Formula	Symmetry	System	Functional	Remark	Result
low-density a-InGaZnO4 (ρ = 4.75 g/cm³)	-	O atom (bonded to 1 In, 2 Ga and 1 Zn; 2.97 Å from the defect) at an O vacancy (charge +2; the missing O was bonded to 1 In, 1 Ga and 2 Zn; nearest metals Zn at 2.0 Å, Ga at 2.1 Å, Zn at 2.1 Å, In at 2.9 Å and Zn at 3.1 Å)	HSE06 on r²SCAN geometries	such values missed their lab check; a learned potential made the glass	quadrupole coupling C_Q of ¹⁷O -3.77 MHz
gas-phase formation of Ta(SiCl3)Cl4 and SiCl4 from TaCl5 and Si2Cl6 by silylation	-	-	transition-state theory with Eckart tunneling on PW6B95-D3(BJ)//ωB97X-D3(BJ)	not checked against measurements; a far lower saddle may exist	log10 of the rate constant in cm³ molecule⁻¹ s⁻¹ (100 °C, high-pressure limit) -37.8; log10 of the rate constant in cm³ molecule⁻¹ s⁻¹ (200 °C, high-pressure limit) -33.1; log10 of the rate constant in cm³ molecule⁻¹ s⁻¹ (300 °C, high-pressure limit) -30.1; log10 of the rate constant in cm³ molecule⁻¹ s⁻¹ (400 °C, high-pressure limit) -27.9
Ru(PF2)2* dissociation into Ru(PF2)* and PF2* on Ru(0001)	-	-	harmonic transition-state theory on r²SCAN+rVV10//rev-vdW-DF2	the same calculation in rev-vdW-DF2 missed its lab check on barriers; the saddle has no imaginary mode on a rigid slab	log10 of the forward rate constant in s⁻¹ (200 °C) 9.6; log10 of the forward rate constant in s⁻¹ (300 °C) 10.1; log10 of the forward rate constant in s⁻¹ (400 °C) 10.4; log10 of the backward rate constant in s⁻¹ (300 °C, per site at unit coverages) 11.3
ligand-exchange pathway from SnCl4 + Si2H6 to SnHCl3 + SiH3SiH2Cl in the gas phase	-	-	transition-state theory with Eckart tunneling on ωB97M-V//ωB97X-D3(BJ)	not checked against measurements	log10 of the rate constant in cm³ molecule⁻¹ s⁻¹ (100 °C, high-pressure limit) -32.1; log10 of the rate constant in cm³ molecule⁻¹ s⁻¹ (200 °C, high-pressure limit) -28.2; log10 of the rate constant in cm³ molecule⁻¹ s⁻¹ (300 °C, high-pressure limit) -25.7; log10 of the rate constant in cm³ molecule⁻¹ s⁻¹ (400 °C, high-pressure limit) -23.9
Ru in place of one Mo atom 4.6 Å below the Mo(100) surface	-	-	BEEF-vdW on rescaled rev-vdW-DF2 geometries	the same calculation in rev-vdW-DF2 missed its lab check on pure metals	substitution energy (Ru taken from solid Ru, Mo returned to solid Mo) 0.38 eV
cubic gallium monoarsenide	-	Zr_Ga, charge state +1, free-carrier scattering neglected, defect concentration 1 × 10²⁰ cm⁻³	HSE06 (partly with r²SCAN force constants) + T-matrix and Boltzmann transport	the same calculation in r2SCAN missed its lab check on dopants that give free carriers; the defect's scattering is probably a little low; from a small supercell, whose images affect the defect strongly	lattice thermal conductivity at 300 K (free paths limited by boundaries to 20 nm) 5.60 W/(m K); lattice thermal conductivity at 300 K (free paths limited by boundaries to 100 nm) 10.7 W/(m K); lattice thermal conductivity at 300 K (free paths limited by boundaries to 1000 nm) 17.8 W/(m K)
a-InGaZnO (In:Ga:Zn = 3:2:1)	-	O atom (bonded to 2 In and 1 Zn at 1.96 to 2.07 Å), pristine structure from quench run 2	r²SCAN	such values missed their lab check; a learned potential made the glass	quadrupole coupling C_Q of ¹⁷O 5.07 MHz; field-gradient asymmetry η 0.63
Ag2 cluster adsorbed on monolayer WSe2	-	most stable structure that is 3D or stands on the surface	r²SCAN+rVV10	-	shortest Ag-Ag distance within the cluster 2.54 Å; shortest distance to a surface Se atom 2.64 Å; net Bader charge on the cluster 0.00 e; net Hirshfeld spin moment on the cluster 0.0 μB; adhesion energy against the free cluster frozen in this shape (positive if bound) 0.78 eV
an adlayer of atomic H on Si/Ti-terminated C54-TiSi2(131) (axes a < b < c)	-	1.11 nm² cell	optB88-vdW//rev-vdW-DF2	not checked against measurements; the surface itself rearranges	mean formation energy per adsorbate (21.7 per nm², against H2(g)) -0.10 eV; mean formation energy per adsorbate (23.5 per nm², against H2(g)) -0.05 eV
TiAlN2	I41/amd	Pt on N's site, an ordered alloy	r²SCAN	-	Bader charge of Pt -1.69 e; magnetic moment of Pt 0.0 μB; relaxation volume 18.3 Å³; shortest Pt-Al distance 2.25 Å; shortest Pt-Ti distance 2.31 Å; shortest Pt-N distance 2.71 Å
Ge-doped InP (F-43m, 7.3×10²⁰ cm⁻³, 3.7% of In sites substituted)	-	periodic dopant array, charge state q = 0, cell fixed to the undoped r2SCAN+rVV10 lattice, no SOC	HSE06 on r²SCAN geometries	not checked against measurements	Fermi level above the conduction band edge (undoped host with as many electrons in rigid bands) 1.006 eV; density of states at the Fermi level (undoped host with as many electrons in rigid bands) 4.7e+21 per eV per cm³
gas-phase dissociative ionization e⁻ + CF2=CFCH=CH2 → C2F3 + C2H3⁺ + 2 e⁻	-	parent molecule: 1,1,2-trifluoro-1,3-butadiene	PBE0-D3(BJ)//ωB97X-D3(BJ)	-	thermochemical threshold energy at 0 K 13.96 eV
non-crystalline HfO2 with 6.7 surface OH groups per square nanometer	-	reaction O-H* + Hf(MeCp)2Me(OMe) → O-Hf(MeCp)2(OMe)* + CH4 (Hf(MeCp)2Me(OMe) = methoxo(methyl)bis(methylcyclopentadienyl)hafnium) at a full inhibitor layer of (dimethylamino)trimethylsilane (bound by SiMe3(NMe2) + H* → SiC3H9* + C2H7N; 2.5 per nm²), supercell area of 1.19 nm²	HSE06-D3(BJ)//r²SCAN+rVV10	not checked against measurements; a spectator ligand has slipped on or left its metal; one patch of a glass that a learned potential made	transition-state energy (relative to the separated reactants) 1.78 eV; activation barrier (from the adsorbed state) 2.72 eV; shift of the transition-state energy by the inhibitor (inhibited less uninhibited surface, each at its best site) 2.45 eV
CH2C* → CHC* + H* on Ni(111)	-	-	rev-vdW-DF2	-	C-H distance in the transition state (breaking bond) 1.34 Å; magnitude of the transition state's imaginary frequency (rigid slab) 499 cm-1; net Bader charge on the adsorbate in the transition state -0.64 e; zero-point correction to the forward barrier -0.16 eV
hexagonal gallium mononitride	-	Be_Ga, q = -1, defect density 1×10²⁰ cm⁻³, without phonon-carrier scattering, orientational average	HSE06 (partly with r²SCAN force constants) + T-matrix and Boltzmann transport	the same calculation in r2SCAN missed its lab check on dopants that give free carriers; the defect's scattering is probably a little low	reduction of the lattice thermal conductivity at 300 K 32 %; added thermal resistivity at 300 K 2.0 m K/kW
Y-substituted wurtzite Al0.67Sc0.33N (8.33% cation-site substitution)	-	0% biaxially strained (0001) film, disorder represented by a single Al28Sc16Y4N48 SQS, concerted polarization flip through the flat-layered hexagonal structure	r²SCAN+rVV10	-	volume per cation site (at the transition state) 21.89 Å³; c/a ratio (at the transition state) 1.373; calculated band gap (at the transition state) 1.46 eV
the gas-phase reaction Si5H12 + H2O → Si(SiH3)3(OH) + SiH4	-	-	transition-state theory on ωB97M-V//PBE0-D3(BJ)	not checked against measurements; the barrier from the reactants' complex may be much higher	log10 of the rate per molecule in s⁻¹ under 100 Pa of the co-reactant (200 °C) -16.1; log10 of the rate per molecule in s⁻¹ under 100 Pa of the co-reactant (300 °C) -12.6; log10 of the rate per molecule in s⁻¹ under 100 Pa of the co-reactant (400 °C) -10.1
second intermediate in the aqueous cleavage of the Si-O bond of SiH3-OSiH3 (a cluster model of hydrogen silsesquioxane) by acid hydrolysis with H3O⁺	-	3 further explicit waters, etchant at 1 mol/L, associative path; at this point: adduct	ωB97M-V/SMD//B3LYP-D4	-	Si-O Wiberg bond order (bond to the leaving group) 0.41; intrinsic atomic orbital charge on the central Si 0.97 e; intrinsic atomic orbital charge on the leaving O -0.86 e
TiN (titanium(III) nitride)	Fm-3m	freestanding [110]-oriented nanowire, 1.21 nm in diameter,, 36 atoms/cell, cell formula Ti18N18	RPBE on rescaled r²SCAN geometries	not checked against measurements	excess energy over the bulk crystal (0 K) 0.436 eV/atom; excess energy per nominal surface area (0 K) 2.18 J/m²
antipolar orthorhombic (Pbca) ZrO2 doped with 12.5 cat.% Al, charge-compensated by oxygen vacancies on 3.12% of the O sites	-	zero pressure, one Zr28Al4O62 SQS	r²SCAN	not checked against measurements	shortest edge of the pseudocubic cell 5.027 Å; middle edge of the pseudocubic cell 5.077 Å; longest edge of the pseudocubic cell 5.190 Å
β-Si3N4(0001) with 6.0 OH and 6.0 NH per nm², carrying the product of O-H* + Ru(tmm)(CO)3 → O-Ru(CO)3(tmm·H)*	-	reaction Ru(CO)3(tmm·H)* + H2 → Ru(CO)2(tmm·H)(H2)* + CO, supercell area of 1.50 nm²	ωB97M-V//r²SCAN+rVV10	not checked against measurements; the slab has a lower form	reaction energy (from the separated reactants to the adsorbed products) 0.36 eV; reaction energy (from the separated reactants to the separated products) 0.53 eV; desorption energy of the gaseous product 0.17 eV
interstitial O2 molecule in amorphous In-Ga-Zn oxide (In:Ga:Zn = 5:1:3)	-	at a site beside a void where it rests at charge 0 as a triplet O2 molecule, with O bonded to Zn at 2.47 Å, In at 2.64 Å, and O bonded to Zn at 2.40 Å	DD-PBE0	a learned potential made the glass; not checked against measurements, and a related check on crystals missed; one site in one model; includes a lasting rearrangement of the glass	effective correlation energy U 0.65 eV
C40 TaSi2(0001) / 4 atomic planes of hcp Ru(0001) / C40 TaSi2(0001) junction	-	listed bottom to top, 1:3:1 surface-cell match, strain ≤ 1.3%, close-packed rows parallel	PBEsol + Landauer transport	the same calculation in r2SCAN missed its lab check on sharp joins of pure metals; an idealized interface; a lower structure may exist	specific resistance 4.54 fΩ m²; mean electron reflection probability 60.9 %; Landauer conductance per area 0.1342 ×10¹⁵ S/m²
gaseous SeO2Br⁻	-	singlet, anion of: bromodioxoselenium	ωB97X-D3(BJ)	-	zero-point energy 0.182 eV
gas-phase dissociation ZrCl3(dmp) → ZrCl2(dmp) + Cl	-	dmp: 3-dimethylaminopropyl	r²SCAN-D4//ωB97X-D3(BJ)	not checked against measurements	bond dissociation energy at 0 K 4.94 eV
atomic B adsorbate/Rh(111) system	-	-	RPBE//rev-vdW-DF2	the same calculation in rev-vdW-DF2 missed its lab check	formation energy (against BH3(g) and H2(g)) -0.96 eV
the aqueous cleavage of the Ga-As bond of Ga(OH)2(H2O)-AsH2 (a cluster model of GaAs) by H3PO4	-	2 further explicit waters, etchant at 1 mol/L, a path on which the metal first binds the new group	PBE0-D3(BJ)/SMD//B3LYP-D4	this method missed its lab check; the metal has fewer neighbors than in many solids, so may react far more easily than its film; the metal may hold too few waters; ωB97M-V's barriers on metals are below measured ones	Gibbs energy barrier at 25 °C (largest rise from the reactants or any minimum reached first) 57.7 kJ/mol; log10 of the Eyring rate per bond in s⁻¹ (25 °C, 1 mol/L of etchant) 2.7
an O vacancy with added 2 H near the interface of amorphous Al2O3 on amorphous In3GaZn2O8	-	0.4 Å into the amorphous In3GaZn2O8 from interface 1	r²SCAN	one site in one model; a lower structure may be missing; the passivant doesn't stay bonded at the defect; not checked against measurements	binding energy (positive if bound) relative to 2 free H atoms (Fermi level at the VBM of amorphous In3GaZn2O8) 8.07 eV; binding energy (positive if bound) relative to 2 free H atoms (Fermi level at mid-gap of amorphous In3GaZn2O8) 6.89 eV; binding energy (positive if bound) relative to 2 free H atoms (Fermi level at the CBM of amorphous In3GaZn2O8) 5.71 eV
non-crystalline SiO2 with 4.1 surface OH groups per square nanometer	-	reaction ethanedithiol → C2H5S2* + H* (by S-H scission, opening one of the surface's Si-O bonds; ethanedithiol = 1,2-ethanedithiol), supercell area 1.45 nm², p_gas = 10 Pa	transition-state theory on optB88-vdW//r²SCAN+rVV10	r2SCAN+rVV10 missed its lab check on sticking probabilities; one patch of a glass that a learned potential made; the slab has a lower form	Arrhenius activation energy of the reaction from the adsorbed state (250 °C) 1.48 eV; log10 of the rate constant of the reaction from the adsorbed state in s⁻¹ (250 °C) -2.7; log10 of the reverse rate constant in s⁻¹ (250 °C) 4.3; log10 of the forward rate per site in s⁻¹, ignoring the reverse reaction (250 °C) -5.5
a-InGaZnO (In:Ga:Zn = 5:1:6)	-	O atom (bonded to 3 In and 1 Zn at 2.01 to 2.38 Å), pristine structure from quench run 1	r²SCAN	such values missed their lab check; a learned potential made the glass	quadrupole coupling C_Q of ¹⁷O 4.09 MHz; field-gradient asymmetry η 0.29
Ga2O3 (gallium sesquioxide)	C2/m	β-Ga₂O₃ prototype, setting b < c < a, cell angle β of 104°	GGA-PBEsol	-	lattice constant a 12.291 Å; lattice constant b 3.052 Å; lattice constant c 5.816 Å; cell angle β 103.7 degrees
wet-etch step in which HF in water breaks the Ge-H bond of GeF3-H	-	3 extra explicit H2O, [etchant] = 1 M, associative alternative to the lowest pathway found	LC-ωPBE-D3(BJ)/SMD//B3LYP-D4	this method missed its lab check; rough, as a constrained structure stands in for a saddle; ωB97M-V's barriers for Ge and SiGe are far above those from measured etch rates	Gibbs energy barrier at 25 °C (largest rise from the reactants or any minimum reached first) 93.4 kJ/mol